Computed values

compound & system & functional & remark & relative energy vs. surface H [eV] \\
\hline
subsurface interstitial H under the Rh(111) surface & the most weakly bound atom of an adsorbed layer of 14.2 H atoms/nm² (8 per cell), with the others left on the surface, most stable site 2.15 to 4.3 Å deep & r2SCAN+rVV10 on rescaled rev-vdW-DF2 geometries & the same calculation in rev-vdW-DF2 missed its lab check on pure metals; the slab may have a lower magnetic state & 0.79 \\
H at a subsurface interstitial site of Si-terminated C54-TiSi$_2$(111) & axes a < b < c, the most weakly bound atom of an adsorbed layer of 10.3 H atoms/nm² (7 per cell), with the others left on the surface, most stable site 2.15 to 4.3 Å deep & r2SCAN+rVV10 on rescaled rev-vdW-DF2 geometries & the same calculation in rev-vdW-DF2 missed its lab check on pure metals; the clean surface is partly reconstructed; the layer reconstructs the surface, and other reconstructions may be lower & 0.63 \\
subsurface interstitial H under the Al/Ni-terminated NiAl(110) surface & the most weakly bound atom of an adsorbed layer of 10.0 H atoms/nm² (7 per cell), with the others left on the surface, most stable site up to 2.15 Å deep & BEEF-vdW on rescaled rev-vdW-DF2 geometries & the same calculation in rev-vdW-DF2 missed its lab check on pure metals & 0.69 \\
subsurface interstitial H under the stepped Mo(321) surface & the most weakly bound atom of an adsorbed layer of 14.4 H atoms/nm² (8 per cell), with the others left on the surface, most stable site up to 2.15 Å deep & BEEF-vdW on rescaled rev-vdW-DF2 geometries & the same calculation in rev-vdW-DF2 missed its lab check on pure metals & 0.82 \\
interstitial H atom beneath the Ir(100) surface & H: 1.7 at./nm², strongest-binding site 2.15–4.3 Å deep & r2SCAN+rVV10 on rescaled rev-vdW-DF2 geometries & the same calculation in rev-vdW-DF2 missed its lab check on pure metals; the real surface reconstructs, unlike this one; reference state: not fully relaxed & 1.71 \\
subsurface H_i beneath Co/Si-terminated CoSi(100) & 1.3 H/nm², most stable site at depth ≤ 2.15 Å & RPBE on rescaled rev-vdW-DF2 geometries & the same calculation in rev-vdW-DF2 missed its lab check on pure metals & 0.85 \\
interstitial H atom beneath the Cu(111) surface & 8 H* per cell, areal density 15.8 nm⁻², weakest-binding one moved to its minimum-energy site 2.15–4.3 Å under the surface, other H* staying adsorbed & r2SCAN+rVV10 on rescaled rev-vdW-DF2 geometries & the same calculation in rev-vdW-DF2 missed its lab check on pure metals & 0.42 \\
interstitial H in the subsurface of Al-terminated Al$_3$Ta(110) & H adlayer at 10.0 at./nm² (7 at./cell), most weakly held atom buried at its energetically preferred site no more than 2.15 Å down, rest of the layer still on the surface & RPBE on rescaled rev-vdW-DF2 geometries & the same calculation in rev-vdW-DF2 missed its lab check on pure metals & 0.70 \\